γ′-Ni3Al (space group Pm-3m) was studied in PBE, where its sound velocity, longitudinal equals 6.35 km/s, its v_T equals 3.44 km/s and its T_Debye equals 499 K. Measurements on Ni3Al (Pm-3m) find a Debye temperature of 360 K (X-ray diffraction).